Computed values

| Crystal | Space group | Case | Method | Remark | DMFT thermopower in the paramagnetic state at 600 K [μV K⁻¹] |
|---|---|---|---|---|---|
| tetragonal DyFe2B2 | I4/mmm, No. 139 | - | r2SCAN+DMFT at 600 K with a fixed double counting, paramagnetic, with an assumed rate for phonons | with mostly assumed scattering | -15 |
| NbFe3Ni12 | Im-3m | double counting: fixed, bands: r2scan, kelvin: 600 | r2SCAN+DMFT at 600 K with a fixed double counting, paramagnetic, with an assumed rate for phonons | sensitive to the assumed scattering | 25 |